Calculated properties

Crystal & Space group & Case & Theory & Remark & Result \\
\hline
Al$_2$B$_2$N$_3$As(010) slab & Cm & 5.3 Å thick film & HSE & doubtful: it includes the strain energy of another functional's geometry & E$_{surf}$ 1.1 J/m² \\
Nb$_3$HfCN$_2$(010) slab & Imm2 & 11.1 Å thick film & r²SCAN & - & electron work function 3.2 eV \\
Hg$_2$Cd$_2$S$_2$SeTe & Amm2 & - & PET-OMat-S (machine-learned potential) & - & mean atomic volume 30 Å³ per atom \\
FeVMg$_6$O$_8$ & P4/mmm & $\mathrm{Va_{O}}^{×}$ (next to 2 Fe and 4 Mg), cell size N$_{atoms}$ = 32 & v2-sregTM & - & DOS near E$_F$ (about ±0.4 eV) 0.221 states/eV per atom; spin polarization P close to the Fermi level 26.87 %; total spin magnetic moment of the cell 11.97 μ_B; largest single-site spin moment (m$_{max}$) 3.137 μ_B \\
NiSeO$_3$(100) slab & Pnma & 8.8 Å thick film & HSE & not the ground state & largest single-site spin moment (m$_{max}$) 1.778 μ_B \\
Zn$_5$Au$_2$Mg & C2/m & - & r²SCAN & - & mean atomic volume 16 Å³ per atom \\
PdRh$_2$Si$_2$ & P4/mbm & $\mathrm{Va_{Pd}}^{×}$, cell size N$_{atoms}$ = 30 & r²SCAN & - & DOS near E$_F$ (about ±0.4 eV) 0.350 states/eV per atom \\
In$_2$CdGeO$_6$ & R3 & $\mathrm{In_{Ge}}^{×}$, cell size N$_{atoms}$ = 40 & r2SCAN+rVV10 & - & calculated widest band gap in the vicinity of the Fermi level 1.684 eV; calculated occupied-unoccupied gap 0.000 eV \\
NiZnAs & P4/nmm & (001) surface, 5.5 Å film & LDA & doubtful & electron work function 4.9 eV \\
HgP$_2$ & P4$_3$2$_1$2 & $\mathrm{Te_{P}}$ (next to 2 P), 1-in-32 replacement & PET-MAD-S 1.6+D3(BJ) (machine-learned potential) & - & substitution energy E$_{sub}$ 0.8 eV \\
Hf3TiP4 & P3m1 & (11-20) surface, 5.4 Å film & HSE & doubtful: it includes the strain energy of another functional's geometry & E$_{surf}$ 1.8 J/m² \\
MgK$_2$GeS$_4$ & I$\bar{4}$2m & - & GGA-PBEsol & - & C$_{33}$ 94.71 GPa; C$_{44}$ 11.97 GPa; Poisson's ratio from the Hill-averaged bulk and shear moduli 0.265; speed of sound (longitudinal, polycrystalline) 4.302 km/s; transverse sound velocity v$_t$ of the polycrystalline aggregate 2.433 km/s; elastic Debye temperature θ$_D$ 282.9 K \\
Zn$_4$YSr$_3$(110) slab & P4/mmm & 5.3 Å thick film & r²SCAN & - & E$_{surf}$ 0.7 J/m² \\
SnVSSe$_3$ & Pm & - & r2SCAN+D3(BJ) & - & DOS near E$_F$ (about ±0.2 eV) 0.392 states/eV per atom; spin polarization P close to the Fermi level 61.61 %; largest single-site spin moment (m$_{max}$) 1.345 μ_B \\
B2 RuAl & Pm-3m & Nb substituting for Al, 1 in 16 & r²SCAN & - & DOS near E$_F$ (about ±0.4 eV) 0.703 states/eV per atom \\
V$_4$Ag$_3$CuO$_{12}$ & Immm & - & r²SCAN & - & mean Ag–neighbor distance (4 nearest neighbors) 2.331 Å \\
thortveitite-type Sc$_2$Ge$_2$O$_7$ & - & $\mathrm{Cu_{Ge}}$, 1-in-8 replacement & LDA & doubtful: it includes the strain energy of another functional's geometry & substitution energy E$_{sub}$ 6.5 eV \\
Fe4Ni3Pt & I4/mmm & - & GGA-PBEsol & - & DOS near E$_F$ (about ±0.4 eV) 0.822 states/eV per atom; spin polarization P close to the Fermi level -29.15 %; largest single-site spin moment (m$_{max}$) 2.634 μ_B; magneto-crystalline anisotropy energy per atom (positive values indicate an easy axis) 0.152 meV/atom; uniaxial magnetocrystalline anisotropy constant K$_u$ (positive for easy axis) 2.120 MJ/m³; orbital moment m$_{orb}$ of the most strongly magnetic element 0.059 μ_B \\
Cu$_4$Sc$_3$Si$_2$(10$\bar{1}$0) slab & P$\bar{6}$2m & 21.9 Å thick film & WC & doubtful: it includes the strain energy of another functional's geometry & E$_{surf}$ 2.1 J/m² \\
AlGaInAs$_3$(11$\bar{2}$0) slab & P3m1 & 4.1 Å thick film & GGA-PBEsol & - & E$_{surf}$ 0.5 J/m² \\
Re$_3$TaS$_4$Te$_4$ & R3m & $\mathrm{P_{Te}}$ (next to 3 Re), 1-in-16 replacement & LDA & - & DOS near E$_F$ (about ±0.4 eV) 0.398 states/eV per atom \\
BiMg$_5$ & P$\bar{6}$2m & - & PET-OMat-S (machine-learned potential) & - & mean atomic volume 24 Å³ per atom \\
Ni$_3$Ir$_3$GeSi$_5$ & Pmm2 & - & GGA-PBEsol & - & E$_{form}$ -0.5 eV per atom \\
TaWMo2P4 & #156 & (11-20) face, 4.8 Å thick film & GGA-PBEsol & - & electron work function 4.6 eV \\
Ga$_5$Ti$_2$(100) slab & P4/mbm & 4.5 Å thick film & r²SCAN & - & DOS near E$_F$ (about ±0.2 eV) 1.146 states/eV per atom \\
Mo4InGeC2 & P-6m2 & - & r²SCAN & - & cell length a 3.139 Å; c-axis lattice parameter 13.10 Å; calculated density 8.844 g/cc; mean nearest-neighbour distance 2.295 Å; shortest interatomic distance d$_{min}$ 2.103 Å \\
MoZrTe$_4$ & Cm & sheet, number of layers: 1 & HSE & doubtful: it includes the strain energy of another functional's geometry & E$_{form}$ -0.5 eV per atom \\
YLaSi$_2$O$_7$ & C2 & - & MACE-MPA-0 (machine-learned potential) & - & bulk modulus 121 GPa \\
RbKCs$_2$Se$_6$ & Cm & - & SCAN & doubtful: it includes the strain energy of another functional's geometry & E$_{form}$ -1.0 eV per atom \\
TaYGe & I4/mmm & $\mathrm{Nb_{Ta}}$, 1-in-10 replacement & optB88-vdW & - & DOS near E$_F$ (about ±0.4 eV) 0.888 states/eV per atom \\
MgBa$_2$As$_2$(100) slab & Cmc2$_1$ & 4.5 Å thick film & MACE-MPA-0 (machine-learned potential) & - & E$_{surf}$ 0.5 J/m² \\
Sc$_2$MgSe & R$\bar{3}$m & - & PET-OMat-S (machine-learned potential) & - & C$_{44}$ 38.98 GPa; Poisson's ratio from the Hill-averaged bulk and shear moduli 0.251; speed of sound (longitudinal, polycrystalline) 5.166 km/s; transverse sound velocity v$_t$ of the polycrystalline aggregate 2.978 km/s; elastic Debye temperature θ$_D$ 344.9 K \\